Simulation summary

| crystal | symmetry | theory | formation energy [eV/atom] |
|---|---|---|---|
| LiGaAsCl7 | #186 | r2SCAN+D4 | -1.3 |
| BaSm2O4 | #63 | DFT-r2SCAN | -3.4 |